La3AlSn (C2/m) was studied in r2SCAN, where its occupation n_5d per La atom equals 2.1, its occupied La 5d band center relative to the Fermi level equals -1.29 eV, its occupation n_4f per La atom equals 0.1, its occupied La 4f band center relative to the Fermi level equals -0.93 eV, its occupation n_3p per Al atom equals 2.2 and its occupied Al 3p band center relative to the Fermi level equals -1.51 eV. BaYCl5 (C2/c) was studied in r²SCAN with spin–orbit coupling, where its valence-band spin-splitting energy equals 0.00 meV, its valence-band spin-splitting coefficient α equals 0.00 eV Å, its conduction band spin-splitting energy equals 0.00 meV and its k-linear conduction-band spin-splitting coefficient equals 0.00 eV Å. Within r²SCAN+U, Li2PbNpCl8 (P-1) is found to have an average Bader volume of Li of 3.8 Å^3, an average Bader volume of Pb of 25.0 Å^3, an average Bader volume of Np of 18.5 Å^3 and an average Bader volume of Cl of 35.6 Å^3. Within r2SCAN, Sr8InAl2 (Immm) is found to have an average Bader volume of Sr of 27.1 Å^3, an average Bader volume of In of 72.9 Å^3 and an average Bader volume of Al of 69.8 Å^3. CrIrSe4 (P21/c) was studied in HSE06, where its calculated band gap equals 0.0 eV. Sr3Ni2Zn9 (Immm) was studied in r2SCAN, where its imaginary part of the interband dielectric function at 0.5 eV equals 109, its imaginary part of the interband dielectric function at 0.75 eV equals 52, its imaginary part of the interband dielectric function at 1 eV equals 33, its imaginary part of the interband dielectric function at 1.25 eV equals 22, its imaginary part of the interband dielectric function at 1.5 eV equals 17 and its imaginary part of the interband dielectric function at 2 eV equals 14. La2MgIr4Ge3 (P-4m2) was studied in r2SCAN, where its intraband plasma frequency equals 3.65 eV, its root mean square (RMS) electron velocity on the Fermi surface equals 3.77 ×10⁵ m/s, its ρ_0λ product equals 15.7 ×10⁻¹⁶ Ω m², its minimum plasma frequency equals 3.21 eV, its ω_p,max equals 3.85 eV and its ρ × λ (best axis) equals 14.8 ×10⁻¹⁶ Ω m². VPt12In3 (P4/mmm) was studied in r2SCAN, where its Fermi-level density of states g(E_F) in the presence of SOC equals 0.64 per eV per atom. Within r²SCAN+U, NaMnVO4 (Cmcm) is found to have a convex hull distance ΔE_hull of 0.0 meV per atom and a volumetric mass density of 3.67 g/cm³. Within r2SCAN, Ag5Br2F3 (C2/m) is found to have a DOS effective mass m_d* of the conduction band of 0.29 mₑ, an effective DOS N_c (T = 300 K) of 3.9e+18 cm⁻³, a CB1–CB2 separation of 3.20 eV, a hole effective mass of 1.3 mₑ, a hole DOS effective mass of 2.9 mₑ and a valence band effective density of states N_v at 300 K of 1.2e+20 cm⁻³. EuIn2 (P63/mmc) was studied in r2SCAN, where its ρλ along the worst axis equals 141 ×10⁻¹⁶ Ω m² and its spin polarization of the current equals 39 %. K3VMo3O13·2H2O (C2/m) was studied in r2SCAN, where its splitting of the top two valence bands equals 0.03 eV. Ca2Pd3Sn2 (R3m) was studied in r2SCAN, where its formation enthalpy equals -0.7 eV per atom. Within r2SCAN, Zn4MnS5 (P3m1) is found to have an average partial charge on zinc by Bader partitioning of 0.97 e, an average partial charge on manganese by Bader partitioning of 1.22 e and an average partial charge on sulfur by Bader partitioning of -1.02 e. Sr3In2Ga2 (C2/m) was studied in r2SCAN, where its intraband plasma frequency equals 2.83 eV, its root mean square (RMS) electron velocity on the Fermi surface equals 5.12 ×10⁵ m/s, its ρ_0λ product equals 33.2 ×10⁻¹⁶ Ω m², its minimum plasma frequency equals 1.32 eV, its ω_p,max equals 4.33 eV and its ρ × λ (best axis) equals 15.2 ×10⁻¹⁶ Ω m². Within r²SCAN+rVV10, FrHoCdSe3 (Cmcm) (remark: 4f levels left out) is found to have a calculated direct band gap of 2.54 eV, a calculated band gap with SOC of 2.41 eV and a calculated SOC-corrected minimum direct gap of 2.41 eV. Ba2Pd5Zn12 (R-3m) was studied in r2SCAN, where its L* equals 84, its CIELAB red-green coordinate a* equals 1, its CIELAB yellow-blue coordinate b* equals 7 and its C*_ab equals 7. BaIn6Ge2 (P4/mmm) was studied in HSE06, where its calculated band gap equals 0.0 eV. Na2LiGaP2 (Cmce) was studied in r2SCAN, where its DOS effective mass m_d* of the conduction band equals 2.0 mₑ, its effective DOS N_c (T = 300 K) equals 7.2e+19 cm⁻³, its CB1–CB2 separation equals 0.00 eV, its hole effective mass equals 0.74 mₑ, its hole DOS effective mass equals 1.2 mₑ and its valence band effective density of states N_v at 300 K equals 3.1e+19 cm⁻³. Within r2SCAN, CuInSn (F-43m) is found to have an optical absorption per unit volume of a small spherical particle in water between 400 and 700 nm of 8.5 μm²/μm³ and an optical absorption per unit volume of a small spherical particle in water between 700 and 1350 nm of 3.5 μm²/μm³. Within r2SCAN, Ag3Au4Ga (I4/mmm) is found to have an intraband plasma frequency of 6.91 eV, a root mean square (RMS) electron velocity on the Fermi surface of 11.1 ×10⁵ m/s, a ρ_0λ product of 12.0 ×10⁻¹⁶ Ω m², a minimum plasma frequency of 5.87 eV, an ω_p,max of 7.38 eV and a ρ × λ (best axis) of 10.5 ×10⁻¹⁶ Ω m². K2Cu3(SeO3)4 (P-1) was studied in r2SCAN, where its pressure coefficient of the band gap dE_g/dP equals -23.0 meV/GPa, its calculated volume deformation potential of the band gap a_V equals 0.53 eV, its calculated change in the smallest direct energy gap per unit volumetric strain equals 0.45 eV, its logarithmic volume derivative of the magnetic moment equals 0.04 and its modulus of hydrostatic compression equals 23.0 GPa. Within r2SCAN, Ca6Ga2Sb (Immm) is found to have a density of states at the Fermi energy of 0.46 per eV per atom. Within r2SCAN, YSc5Se6 (C2/m) is found to have a volume of 21 Å³ per atom. Ag3Te2 (P-421m) was studied in r²SCAN+rVV10, where its unscreened intraband plasma energy equals 2.70 eV, its energy of the lowest-lying plasmon equals 11.26 eV, its solar absorptance of an opaque sample equals 65 %, its T_vis of a 10 nm film equals 68 %, its spectral width of the hyperbolic regime equals 0.00 eV and its absorptive part ε_2 of the interband dielectric function averaged from 800 to 2500 nm equals 13. Y3Ir2Al3 (Pnma) was studied in r2SCAN, where its density of states at the Fermi energy equals 0.76 per eV per atom. La2RuInC (P4/mmm) was studied in r2SCAN, where its intraband plasma frequency equals 3.88 eV, its root mean square (RMS) electron velocity on the Fermi surface equals 5.11 ×10⁵ m/s, its ρ_0λ product equals 17.9 ×10⁻¹⁶ Ω m², its minimum plasma frequency equals 3.77 eV, its ω_p,max equals 4.09 eV and its ρ × λ (best axis) equals 15.6 ×10⁻¹⁶ Ω m². Within r²SCAN+rVV10, TaPd2Se3 (P21/m) is found to have an average Bader volume of Pd of 17.9 Å^3, an average Bader volume of Ta of 13.0 Å^3 and an average Bader volume of Se of 25.7 Å^3. Within r2SCAN, RuSbTe (Pmn21) is found to have a volume of 23 Å³ per atom. Within r2SCAN, Ti2Nb3Zn3 (Pmmm) is found to have a volume of 16 Å³ per atom. Sr2HfGeO6 (P4/mmm) was studied in r2SCAN, where its hole effective mass m_h* in the (001) plane equals 2.1 mₑ and its hole eff. mass (c direction) equals 1.9 mₑ. Ra2V3HP6O22 (P-1) was studied in r²SCAN+U, where its average partial charge on radium by Bader partitioning equals 1.74 e, its average partial charge on vanadium by Bader partitioning equals 2.07 e, its average partial charge on hydrogen by Bader partitioning equals 0.66 e, its average partial charge on phosphorus by Bader partitioning equals 3.89 e and its average partial charge on oxygen by Bader partitioning equals -1.53 e.